Calculated properties

1. rhombohedral bismuth(III) telluride in No. 166, interstitial Cr atom (Cr_i): r²SCAN+rVV10 (remark: a lower state may be missing) unpaired-spin count for q = +3 3, unpaired-spin count for q = +2 4, unpaired-spin count for q = +1 5, Cr site-projected magnetic moment inside the PAW augmentation sphere, defect charge +3 3.10 μ_B, Cr site-projected magnetic moment inside the PAW augmentation sphere, defect charge +2 3.41 μ_B, Cr site-projected magnetic moment inside the PAW augmentation sphere, defect charge +1 3.65 μ_B
2. gaseous RuI(CO)2⁺, singlet, cation of: dicarbonyliodoruthenium: ωB97M-V//ωB97X-D3(BJ) electronic energy difference (triplet minus singlet) 0.35 eV
3. 2H-aluminum nitride, interstitial Si atom (Si_i), defects of charge +4 at 1×10²⁰ cm⁻³, no scattering by free electrons or holes, mean over crystal directions: HSE06 (partly with r²SCAN force constants) + T-matrix and Boltzmann transport (remark: the same calculation in r2SCAN missed its lab check on dopants that give free carriers; the defect's scattering is probably a little low; rough, as an atom is too loosely held to be harmonic) κ_lat at 300 K with defect-induced IFC changes alone (defect mass set to zero) 106 W m-1 K-1
4. zinc-blende indium(III) phosphide in No. 216, Ti substitutional on In (Ti_In), N_defect = 1e20 cm^-3, charge state +1, free-carrier scattering omitted: PBEsol (partly with r²SCAN force constants) + T-matrix and Boltzmann transport (remark: the same calculation in r2SCAN missed its lab check on dopants that give free carriers) κ_lat at 300 K with the defects modeled as pure mass disorder 33.2 W m-1 K-1
5. S at the Σ9 (114)[1-10] symmetric tilt grain boundary in fcc Cu, substituting for Cu 3.0 Å from the boundary plane, one solute atom per 1.08 nm²: r2SCAN (remark: this method missed its lab check) solute segregation energy, referenced to a substitutional site in bulk Cu (negative values favour segregation) -0.21 eV
6. gaseous HfI4, name: hafnium tetraiodide: ωB97M-V without VV10//ωB97X-D3(BJ) (remark: not checked against measurements) α_iso (static, electronic) 26.7 Å3
7. PtAl in P213, free-standing 0.75 nm diameter [111] nanowire, 26 atoms per repeat, as Al13Pt13: r2SCAN (remark: partly reconstructed from the ideal cut) N(EF) 0.373 states/(eV atom)
8. fluorinated rutile GeO2(110) with terminal and bridging F coverages of 5.6 and 5.6 nm⁻²: HSE06 ΔSCF on r²SCAN+rVV10 geometries (remark: its lab check passed, but had no case like this; a 3p hole stands in for the 3d one) Ge 3d5/2 core-electron binding energy (CEBE) in the slab interior at ~6 Å depth, referred to vacuum and anchored to one measured line 40.03 eV
9. amorphous Al2O3 between Ru(0001) electrodes, O atom (bonded to 4 Al at 1.91 to 1.98 Å; 4.7 Å into the amorphous Al2O3 from the electrode's outer plane) in a stack: PBEsol ΔSCF on r²SCAN geometries (remark: atoms' shifts narrowly missed their lab check; one small model of the interface; the stack has a lower, rebuilt form; the oxide's binding energies are probably too high) BE(O 1s) from the Fermi level after calibration against a single measured line 531.81 eV
10. Ni segregant at the Ti-terminated Ir(111)/TiN(111) coincidence interface, solute replacing the most open Ir atom, one per 1.02 nm², 16:13 surface-cell coincidence, 13.9° rotation, strain on TiN 0.8% and 0.8%: r2SCAN (remark: not checked against measurements; an idealized interface, with no sites tried inside the TiN) solute segregation energy, referenced to a substitutional site in bulk Ir (negative values favour segregation) 0.11 eV
11. m-zirconium dioxide, Rh substitutional on Zr (Rh_Zr): DD-RSH-CAM (remark: less sure for a partly filled d or f shell) (-3/-2) charge transition level above the VBM 4.98 eV, (-3/-2) charge transition level below the CBM 1.31 eV
12. SiO2 on Si0.75Ge0.25(110) strained to Si, Si dangling bond (backed by three Si, a centre of the Pb family) with N in place of the Si near the interface, 0.8 Å into the Si0.75Ge0.25 from interface 2: HSE06 (remark: one site in one model; shallow levels aren't counted) q (E_VBM ≤ EF ≤ E_CBM, Si0.75Ge0.25) 0.00 e
13. the aqueous cleavage of the Si-Br bond of SiH(SiH3)2-Br (a cluster model of silicon after a halogen's etch) by water, 3 further explicit waters, in pure water, associative path: ωB97M-V/C-PCM//B3LYP-D4 (remark: this method missed its lab check; no saddle was found, so a constrained structure stands in for it) activation free energy from the separated reactants to the first transition state (Si–O bond formation) at 25 °C 26.8 kJ mol⁻¹
14. SiHCl3/α-cristobalite SiO2(101) with 4.9 Si–CH3 nm⁻², adsorbed without dissociation, 0.61/nm²: HSE06-D3//r²SCAN+rVV10 (remark: not checked against measurements) energy of adsorption, negative when adsorption is favorable -0.44 eV
15. Cu-doped (10-13)[1-210] symmetric tilt GB in hcp Ru, one segregated atom for every 0.67 nm² of boundary: r2SCAN (remark: only its sign was checked against measurements; the host has moments that may be an artifact) ΔW_sep per solute atom (Rice-Wang), solute at the most stable site of either fracture surface, negative for embrittlement -0.72 eV, ΔW_sep (solute at its lowest-energy fracture-surface site) -0.17 J m-2
16. gaseous RuO2F2, name: difluorodioxoruthenium: binary-encounter-Bethe (BEB) theory on Hartree-Fock orbitals with an ωB97M-V threshold (remark: not checked against measurements; its ionization threshold is unsure; Hartree-Fock's electronic state may differ from DFT's) Maxwell-averaged electron ionisation rate coefficient ⟨σv⟩ at Te = 2 eV 3.3e-17 m³/s, Maxwell-averaged electron ionisation rate coefficient ⟨σv⟩ at Te = 3 eV 4.1e-16 m³/s, Maxwell-averaged electron ionisation rate coefficient ⟨σv⟩ at Te = 5 eV 4.1e-15 m³/s, Maxwell-averaged electron ionisation rate coefficient ⟨σv⟩ at Te = 10 eV 3.2e-14 m³/s